First-principles data

Crystal; Method; Distance to the closest Cu atom at the energetically most favorable site [Å]; Height h at the preferred adsorption site, above the top atom of the clean surface [Å]; Atoms-in-molecules (AIM) charge at the lowest-energy site [e]; Absolute value of the Hirshfeld-projected spin moment on the adatom, most stable site [μ_B]
isolated Mn adatom on Cu(100) under 1.5% biaxial tensile strain; r²SCAN+rVV10; 2.50; 1.73; 0.53; 4.79